Task: estimate the r²SCAN result for an O atom (bonded to 1 In and 2 Ga; 3.10 Å from the defect) at an O vacancy (charge +2; the missing O was bonded to 1 In and 2 Ga; nearest metals Ga at 1.6 Å, Ga at 2.1 Å, In at 2.3 Å, In at 3.3 Å and Zn at 3.6 Å) in amorphous InGaZnO4 (cooled at 270 K/ps) (remark: not checked against measurements; a learned potential made the glass; includes a lasting rearrangement of the glass; without the cell's charged background, about 0.2 eV higher per unit of positive charge; with the core hole its sign may differ).
Answer: initial-state oxygen 1s core-electron binding energy minus its mean value in the film without defects 0.45 eV and initial-state O 1s core-level shift (CLS) from the same atom's binding energy in the pristine structure 0.12 eV